Computed values

| formula | symmetry | system | functional | remark | result | expt. |
|---|---|---|---|---|---|---|
| TaW2 | Fmmm | +2% uniaxial strain along [100] | SevenNet-l3i5 (machine-learned potential) | - | cell volume per atom 16.8 Å^3/atom | - |
| Zr<sub>4</sub>CAs<sub>4</sub> | I4/mmm, No. 139 | -3.6% biaxial strain in the (001) plane | DFT (PBE) | without LO-TO splitting | highest-frequency Γ mode without LO–TO splitting 459 cm^-1 | - |
| alpha-quartz SiO2 | P3121 | - | MACE-MPA-0 (machine-learned potential) | - | θ<sub>D</sub> from elastic constants 565.1 K | Debye temperature 572 K (alpha-quartz, single crystal, 298 K, from elastic constants) |
| kesterite SnZnCu<sub>2</sub>Se<sub>4</sub> | I-4, No. 82 | -0.75% biaxial strain in the (001) plane | DFT (r2SCAN) | - | a-axis lattice constant 5.657 Å; c-axis lattice parameter 11.49 Å; mass density 5.664 g cm⁻³; average nearest-neighbor distance ⟨d<sub>NN</sub>⟩ 2.436 Å; shortest Sn–neighbor distance in the first coordination shell 2.580 Å; largest Sn–ligand distance in the first coordination shell 2.580 Å | unstrained SnZnCu2Se4 (I-4): density 5.67 g/cm³; unstrained SnZnCu2Se4 (tetragonal, I-4): a = 5.681 Å |
| SnCdO<sub>3</sub> | R3c, No. 161 | - | DFT (PBEsol) | - | cell volume per atom 12.5 Å^3/atom | - |
| Al<sub>2</sub>InSc<sub>3</sub>N<sub>6</sub> | Amm2, No. 38 | - | DFT (r2SCAN) | - | mass density 4.305 g cm⁻³; average nearest-neighbor distance ⟨d<sub>NN</sub>⟩ 2.010 Å; a-axis lattice constant 4.481 Å; b 3.518 Å; c-axis lattice parameter 18.97 Å; mean distance between the indium site and the 5 closest atoms 2.219 Å | - |
| TiAl3C3 | P63/mmc | +2% biaxial strain in the (0001) plane | DFT (PBE) | - | strain perpendicular to the (0001) plane -1.111 % | - |
| PtCoRuSi<sub>6</sub> | I4mm, No. 107 | - | DFT (PBEsol) | - | a-axis lattice constant 3.835 Å; c-axis lattice parameter 17.65 Å; mass density 6.698 g cm⁻³; average nearest-neighbor distance ⟨d<sub>NN</sub>⟩ 2.368 Å | - |
| ordered LiTa<sub>0.5</sub>Nb<sub>0.5</sub>O<sub>3</sub> | R3, No. 146 | - | RPBE | doubtful: it includes the strain energy of another functional's geometry | formation energy -2.47 eV per atom | - |
| Al<sub>3</sub>AsSb<sub>2</sub> | Cm, No. 8 | - | PET-OMat-S (machine-learned potential) | - | bulk modulus K 54 GPa | - |
| ZnSiN<sub>2</sub> | P-6m2, No. 187 | - | DFT (LDA) | - | cell volume per atom 11.1 Å^3/atom | - |
| ordered Hf<sub>0.25</sub>Zr<sub>0.75</sub>O<sub>2</sub> | Pmm2, No. 25 | +2% uniaxial strain along [010] | HSE06@PBE | - | calculated minimum direct band gap 6.163 eV | - |
| In<sub>2</sub>MgN<sub>2</sub>F<sub>2</sub> | F-43m, No. 216 | - | SevenNet-0 (machine-learned potential) | without LO-TO splitting | highest-frequency Γ mode without LO–TO splitting 587 cm^-1 | - |
| NiVB<sub>2</sub> | Pnma, No. 62 | - | DFT (PBE) | - | maximum site-projected spin moment 0.000 μ_B | - |
| WHfEuAgO<sub>6</sub> | F-43m, No. 216 | - | PBEsol+U | - | maximum site-projected spin moment 6.734 μ_B | - |
| AlB7N8 | Cmm2 | -1% uniaxial strain along [100] | MACE-MPA-0+D3(BJ) (machine-learned potential) | doubtful: it relaxed to a cell whose proportions differ from the given one's by over 8% | strain energy E<sub>s</sub> 1.605 meV per atom; tension-positive uniaxial stress -4.973 GPa | - |
| ordered Mg<sub>0.25</sub>Cd<sub>0.5</sub>Zn<sub>0.25</sub>S | P3m1, No. 156 | - | DFT (PBEsol) | - | calculated minimum direct band gap 1.531 eV | - |
| cubic LaAlO<sub>3</sub> | Pm-3m, No. 221 | - | DFT (LDA) | - | formation energy -3.78 eV per atom | LaAlO3 (perovskite, R-3c): formation enthalpy -1801.6 kJ/mol (298 K) |
| Pt<sub>3</sub>Ru<sub>5</sub> | Pmm2, No. 25 | +2% uniaxial strain along [100], other dimensions held | DFT (PBE) | - | calculated E<sub>g</sub> 0.00 eV | - |
| Ag2Cu2PI | P4mm | - | DFT (LDA) | - | mass density 7.232 g cm⁻³; average nearest-neighbor distance ⟨d<sub>NN</sub>⟩ 2.442 Å; a-axis lattice constant 3.952 Å; c-axis lattice parameter 7.361 Å; I-site bond distance averaged over the first neighbor shell 2.698 Å | - |
| ordered In<sub>0.5</sub>Ga<sub>0.5</sub>Sb | P4/mmm, No. 123 | - | DFT (r2SCAN) | - | formation energy 0.18 eV per atom | - |
| HfTiI8 | P2 | +1% uniaxial strain along [010] | PBE+D3(BJ) | - | cell volume per atom 38.4 Å^3/atom | - |
| TiZrHfN<sub>3</sub> | Imm2, No. 44 | +0.75% biaxial strain in the (001) plane | rev-vdW-DF2 | - | density of states within about 0.2 eV of the Fermi energy 0.393 states/eV per atom; strain energy E<sub>s</sub> 2.019 meV per atom; avg. in-plane stress (+ = tension) 3.819 GPa | - |
| CuLaOTe | P4/nmm, No. 129 | - | PET-OMAD-S+D3(BJ) (machine-learned potential) | doubtful: it relaxed to a cell whose proportions differ from the given one's by over 8% | cell volume per atom 18.6 Å^3/atom | - |
| ordered W<sub>0.75</sub>Mo<sub>0.25</sub>Se<sub>1.5</sub>Te<sub>0.5</sub> | P3m1, No. 156 | - | DFT (r2SCAN) | doubtful: it includes the strain energy of another functional's geometry | formation energy -0.48 eV per atom | - |
| BiGa | P4/nmm, No. 129 | - | DFT (LDA) | doubtful | density of states within about 0.4 eV of the Fermi energy 0.361 states/eV per atom | - |
| ordered HfSSe<sub>0.5</sub>Te<sub>0.5</sub> | Pm, No. 6 | -1.5% uniaxial strain along [010], other dimensions held | PBE+D3(BJ) | doubtful: the average over energy may be far from the value at the Fermi level itself, and can even change the other way | density of states within about 0.4 eV of the Fermi energy 0.338 states/eV per atom | - |
| ZrPCl | P3m1, No. 156 | +0.8% biaxial strain in the (0001) plane | HSE06@PBE | - | calculated E<sub>g</sub> 2.57 eV | - |
| Nb<sub>2</sub>VGeSi<sub>5</sub> | I4mm, No. 107 | at 6 GPa | DFT (LDA) | - | cell volume per atom 13.6 Å^3/atom | - |
| w-BN | P63mc | - | DFT (r2SCAN) | - | bulk modulus K 391 GPa | bulk modulus 400 GPa (wurtzite, 300 K) |
| AuInO | P-42m, No. 111 | at 4 GPa | DFT (PBEsol) | - | volume strain ε<sub>V</sub> -5.078 % | - |
| AlIn<sub>5</sub>N<sub>6</sub> | R3, No. 146 | - | DFT (PBE) | - | calculated E<sub>g</sub> 0.19 eV | - |